GGA-PBE gives ZnHg2Te3 [No. 5] a modulus of rigidity (Hill average) of 10.74 GPa, a Hill-averaged Young's modulus of 26.47 GPa, a polycrystalline Poisson's ratio ν (Hill average) of 0.232, a polycrystalline longitudinal sound velocity of 2.040 km/s and a speed of sound (shear waves, polycrystal) of 1.206 km/s.